DFT results

Formula  Space group  Case  Method  Result
wurtzite AlN  P6$_3$mc  under biaxial strain of +0.8% in the (11$\bar{2}$0) plane  PET-OMat-S (machine-learned potential)  energy relative to the unstrained cell 1.615 meV/atom; mean in-plane stress, positive in tension 3.112 GPa
SnCdS$_2$ (tin cadmium sulfide)  P4/mmm  +3% uniaxial strain parallel to [100]  PET-OMAD-S (machine-learned potential)  energy relative to the unstrained cell 3.464 meV/atom; uniaxial stress, positive in tension 1.727 GPa
AsClCuIn  I2$_1$2$_1$2$_1$  under biaxial strain of +1.2% in the (001) plane  PET-MAD-S 1.6 (machine-learned potential)  energy relative to the unstrained cell 1.049 meV/atom; mean in-plane stress, positive in tension 0.576 GPa
Ba$_2$InTaO$_6$ (barium indium tantalum oxide)  P4/mmm  under biaxial strain of -0.5% in the (110) plane  PET-OMat-S (machine-learned potential)  energy relative to the unstrained cell 0.594 meV/atom; mean in-plane stress, positive in tension -1.283 GPa
ordered Cd$_{0.5}$Hg$_{0.5}$ClBr  P2$_1$/m  [010] axis strained by +1.6%, remaining dimensions unchanged  PBE+D3(BJ)  energy relative to the unstrained cell 0.624 meV/atom; uniaxial stress, positive in tension 0.620 GPa
GeSe  -  sheet, -2% biaxial strain in its plane  PW91  energy relative to the unstrained cell 6.160 meV/atom; mean in-plane stress, positive in tension -1.159 N/m
TiTa intermetallic  Cmmm  +3% uniaxial strain parallel to [100]  EAM (force field)  energy relative to the unstrained cell 3.503 meV/atom; uniaxial stress, positive in tension 2.195 GPa
2H-AlP  -  [11$\bar{2}$0] axis strained by +3%, remaining dimensions unchanged  DFT (LDA)  energy relative to the unstrained cell 8.557 meV/atom; uniaxial stress, positive in tension 4.471 GPa